Within PBEsol (partly with r²SCAN force constants) + T-matrix and Boltzmann transport, Sn on Si's site in zinc-blende GeSi (F-43m) (ordered model, neutral, 1e20 defects/cm³) (remark: the same calculation in r2SCAN missed its lab check; the real, disordered material conducts heat much less well) is found to have a lattice thermal conductivity reduction at 300 K of 55 % and an additional thermal resistivity at 300 K of 11 m K/kW.
gaseous C2H6 (name: ethane) was studied in ωB97M-V//ωB97X-D3(BJ), where its C 2p component of the MO emptied upon vertical ionization equals 52 %, its H 1s component of the MO emptied upon vertical ionization equals 47 % and its r$_{rms}$ of the orbital vacated on vertical ionisation equals 1.5 angstrom.
a 3-atom Ag cluster on Pt(111) (lowest flat-lying form) was studied in r²SCAN+rVV10 (remark: the program warned about an electronic state), where its shortest intracluster Ag–Ag distance equals 2.83 angstrom, its min. distance to a surface platinum atom equals 2.72 angstrom, its net Bader charge of the cluster equals 0.67 e, its m$_{s}$ of the cluster (Hirshfeld, net) equals 0.0 μB and its adhesion energy from a single-point free-cluster reference at the supported geometry (positive if bound) equals 6.78 eV.
Within DFT-HSE06, O_i in a melt-quenched a-InGaZnO$_{4}$ model, dT/dt = -270 K/ps during the quench (at a site where it rests at charge 0 as a peroxide ion, with O bonded to Ga at 1.98 Å, Ga at 2.12 Å, and O bonded to In at 2.09 Å, In at 2.22 Å, Fermi level at the conduction band minimum, against ½O2) (remark: a learned potential made the glass; not checked against measurements, and a related check on crystals missed; a single hole may be bound too weakly; one site in one model; a lower form of another sort isn't counted) is found to have a formation energy in charge state -1 of 0.15 eV.
Within r²SCAN with HSE06 band edges, the point defect $\mathrm{Li_{Sr}}$ in cubic strontium titanium oxide (atoms exchanged with reservoirs of the pure elements) (remark: not checked against measurements) is found to have a formation energy with the Fermi level at midgap of 4.16 eV and a lowest-formation-energy charge state at midgap of -1 e.
Tricarbonyl(trimethylenemethane)ruthenium adsorbed on a full inhibitor layer of butanethiol (bound by BuSH + OH* → C4H9S* + H2O; 5.6 per nm²), less one molecule per cell, on Cu$_{2}$O(100) with 5.6×10¹⁴ cm⁻² bridging OH (copper native oxide model) (1.43 nm² supercell, gas pressure 10 Pa) was studied in transition-state theory on optB88-vdW//r²SCAN+rVV10 (remark: not checked against measurements; with estimated vibrations), where its lg θ$_{eq}$ for molecular adsorption at 250 °C, with no reactions considered equals -7.3.
Within r²SCAN+rVV10, SiH$_{2}$ adsorbed on monolayer MoS$_{2}$ (freestanding) (not dissociated, surface concentration 0.72E14 cm-2) is found to have a deformation energy of the surface of 0.02 eV, a deformation energy of the adsorbate of 0.03 eV, an interaction energy of the deformed adsorbate and surface of -1.27 eV, a ΔE$_{c}$,nl on adsorption (nonlocal dispersion term) of -0.19 eV, a zero-point energy change upon adsorption (ΔZPE) of 0.10 eV and a highest adsorbate harmonic frequency of 2060 cm-1.
Within DFT-r2SCAN, chlorine at a substitutional copper site at the extrinsic stacking fault on the (111) plane in copper (Fm-3m, no. 225) (remark: this method missed its lab check) is found to have a change in fault energy per 1% of sites, estimated for a dilute random solid solution of -11.8 mJ/m².